According to r2SCAN, Ca2RuIrSi2 (calcium ruthenium iridium silicide) [P-4m2, tetragonal] has a hyperbolic bandwidth of 0.02 eV and an average interband dielectric loss factor ε″ over the 800–2500 nm band of 16. According to r2SCAN, Y2Rh5Zn5 intermetallic [Pmmm, orthorhombic] has a hyperbolic bandwidth of 0.00 eV and an average interband dielectric loss factor ε″ over the 800–2500 nm band of 42.